Simulation summary

We ran r2SCAN meta-GGA on samarium(III) oxide (Sm2O3) [P-3m1] (at 600 kelvin) and found that its lattice component of thermal conductivity (κ_l) is 2.8 W m-1 K-1, its monoisotopic lattice thermal conductivity is 2.8 W m-1 K-1, its lattice thermal conductivity at a grain size of 100 nm is 2.4 W m-1 K-1, its lattice thermal diffusivity α_L is 1.0 mm²/s, its constant-volume heat capacity is 2.68 MJ/(m³ K) and its anharmonic phonon linewidth as a percentage of phonon frequency (weighted by heat capacity) is 6.7.